Calculated properties

At the vdW-DF2 level, Ti substituting for Zr (TiZr) (9-fold site) in Ga5 Zr3 (#63) (1 of 12 replaced) shows an electronic DOS in a window of about ±0.4 eV centered on the Fermi energy of 0.443 states/eV per atom.